LaTeCl (space group P4/nmm, #129) was studied in DFT-r2SCAN, where its ε_∞ equals 7.47.